First-principles data

With HSE06 ΔSCF on r2SCAN+rVV10 geometries, we obtain for an N atom (in H5N2Si; bonded to H, N and Si; accepting an H bond from N) of the adsorbed product of the step N-SiH2Cl* + N2H4 → N-SiH2(NHNH2)* + HCl (earlier: SiH2Cl2 binds at N-H and loses Cl as HCl) on Si3N4(0001) (β phase, NH2: 6.0 nm⁻², NH: 6.0 nm⁻²) (adsorption density 0.67 nm⁻²) (remark: its lab check passed, but had no case like this; the product may have lower forms) a N 1s binding energy (referenced to the vacuum level of the adsorbate-free surface, calibrated to one measured line) of 403.51 eV and a N 1s core-level shift with respect to the substrate line of 3.08 eV.

Calculations on the reaction B-N + H2S → B-SH + H-N of one molecule with one B-N bond in sp²-bonded amorphous BN (at one 1.48 Å bond picked for a low transition state and for a low product, with the attacked B bonded to 3 N, and the leaving N to 3 B at angles of 102° and 143° to the bond, with the molecule beside it, before it reacts) with r2SCAN+rVV10 (remark: the glass is a bond-switching model) yield a separation between the B under attack and the departing N of 1.48 Å, a distance of the molecule's sulfur atom from the attacked boron atom of 3.94 Å, a d(S_molecule–H_transferred) of 1.34 Å and a distance between the leaving N and the transferred H of 5.06 Å.